At the r2SCAN+rVV10 with HSE06 band edges level, YB12(110)/CdZnTe2(100) [zincblende (110)] (remark: this method failed a lab check: a barrier's change between two metals on one substrate) shows an electron barrier of 0.73 eV and a hole barrier of 0.80 eV. According to r2SCAN with HSE06 band edges, WB on Si(001) (remark: this method failed its lab check) has an electron barrier of 0.49 eV and a hole barrier of 0.63 eV. According to r2SCAN+rVV10, Au(111) on Si3N4(10−10) (α-silicon nitride structure) has a spacing of 2.14 Å. At the r2SCAN+rVV10 with HSE06 band edges level, Sb2Se3(100) on cubic GeTe(100) shows a valence offset (film less substrate) of -1.24 eV and a conduction offset (film less substrate) of -0.18 eV. According to r2SCAN+rVV10, P42/mnm MnO2(101) on P63/mmc BN(0001) has a work of separation of 0.38 J/m², a shortest distance across of 2.88 Å and an interface dipole of 0.44 eV. According to r2SCAN+rVV10, a film of rhombohedral BaTiO3(11-20) on Na2Se(110) has a work of separation of 1.02 J/m², a shortest distance across of 2.21 Å and an interface dipole of 0.74 eV. According to r2SCAN+rVV10 with HSE06 band edges, I41/a BaMoO4(112) on Pnma BiF3(101) has a valence offset (film less substrate) of 0.65 eV. At the r2SCAN+rVV10 level, AgMg(110) on a MgF2(101) substrate (remark: this method failed a lab check: a work of adhesion's change between two substrates) shows a work of separation of 0.84 J/m², a work of adhesion (at most twice the metal's surface energy) of 0.84 J/m² and a contact angle of 103 degrees.